According to DFT-r2SCAN, the (111) surface plane of SrPd2Ga2 (P4/nmm, #129) has an E_surf of 1.02 J/m^2.

At the DFT-r2SCAN level, the (10-11) surface plane of AlB2-type HfB2 shows an E_surf of 3.05 J/m^2.

According to DFT-r2SCAN, the (112) surface of Ta2B (I4/mcm) has an E_surf of 3.40 J/m^2.

At the r2SCAN+U level, the (110) surface plane of K2NiO2 (I4/mmm, #139) shows an E_surf of 0.24 J/m^2.

According to DFT-r2SCAN, the (01-12) surface of MnFe4Ga (P3m1) has an E_surf of 1.97 J/m^2.

According to r2SCAN+rVV10, the (0001) surface of SbTe (P-3m1) has an E_surf of 0.17 J/m^2.

According to r2SCAN+rVV10, the (100) surface of L10 MnGa (P4/mmm) has an E_surf of 1.79 J/m^2.

At the DFT-r2SCAN level, the (11-1) surface of Sr3TiNb4O15 (Pc) shows an E_surf of 1.07 J/m^2.

According to r2SCAN+rVV10, the (133) surface plane of NbW5 (Cmmm, #65) has an E_surf of 3.96 J/m^2.

According to r2SCAN+rVV10, the (001) surface plane of L-Mg2NF has an E_surf of 1.12 J/m^2.

At the r2SCAN+rVV10 level, the (210) surface of AgCdSb (F-43m) shows an E_surf of 0.74 J/m^2.

At the DFT-r2SCAN level, the (11-20) surface plane of Hf3Co2In3 (P-62m, #189) shows an E_surf of 1.70 J/m^2.

According to r2SCAN+rVV10, the (11-1) surface plane of Hg8Bi (P-1, #2) has an E_surf of 0.50 J/m^2.

At the DFT-r2SCAN level, the (41-1) surface plane of Ba3Pt2Zn2As4 (C2/m, #12) shows an E_surf of 0.50 J/m^2.

At the DFT-r2SCAN level, the (0001) surface plane of Ca2Hf7O16 (R-3, #148) shows an E_surf of 1.31 J/m^2.

According to DFT-r2SCAN, the (311) surface of Ta6Cu8Be15 (Fm-3m) has an E_surf of 2.85 J/m^2.

According to r2SCAN+rVV10, the (100) surface plane of CdZnSb2 (P212121, #19) has an E_surf of 0.52 J/m^2.

At the DFT-r2SCAN level, the (10-10) surface plane of SrCa2Lu6O12 (P-6, #174) shows an E_surf of 1.07 J/m^2.

At the DFT-PBEsol level, the (21-30) surface plane of La2In (P63/mmc, #194) shows an E_surf of 0.87 J/m^2.

According to DFT-r2SCAN, the (20-21) surface plane of ZrNiGa (P-62m, #189) (no spin) has an E_surf of 2.03 J/m^2.

According to DFT-r2SCAN, the (010) surface plane of HfTiN (Cmmm, #65) has an E_surf of 2.53 J/m^2.

At the DFT-r2SCAN level, the (311) surface plane of Cs2PbO3 (Cmcm, #63) shows an E_surf of 0.36 J/m^2.

According to DFT-r2SCAN, the (211) surface of ScRhGa3 (Pm-3m) has an E_surf of 1.40 J/m^2.

At the DFT-r2SCAN level, the (0001) surface plane of Zr10In3Bi3 (P-62m, #189) shows an E_surf of 1.30 J/m^2.